Calculated properties

r²SCAN run on amorphous SiO2/largely crystalline HfO2 with a layer of Li-Ba oxide containing 75% Li and 25% Ba (remark: a learned potential made the glass) finished: threshold shift = -1.077 V, added thickness = 1.465 Å, energy per cation from its crystalline oxide = -0.984 eV
r²SCAN run on Sr on ZnSe(110) finished: interface energy = -3.85 J/m²